First-principles data

With DFT-r2SCAN, we obtain for tetragonal La3ZnCd2 (P4/mmm) a volume of 29 Å³/atom.

Calculations on Na2ZnSnCl6 (R3) (on the lattice of Na2CdSnCl6) with PET-MAD-S 1.6 (machine-learned potential) (remark: without LO-TO splitting) yield a top optical phonon of 263 cm-1.

With DFT-r2SCAN, we obtain for LaLu2In3 (P4/mmm) a density of states within about 0.2 eV of the Fermi level of 0.530 states/eV per atom, a shear modulus (Hill average) of 27.08 GPa, a Young's modulus (Hill average) of 70.70 GPa, an elastic constant C11 of 71.91 GPa, an elastic constant C12 of 55.56 GPa and an elastic constant C13 of 51.66 GPa.

Calculations on α-B (uniaxial [11-20] strain of +2.25%, laterally clamped) with DFT-PBEsol yield a computed smallest direct gap of 1.905 eV. In the lab, B (amorphous) shows a smallest direct gap of 2.08 eV (298 K, onset of direct absorption, tentative assignment, 0.37 um film, optical absorption).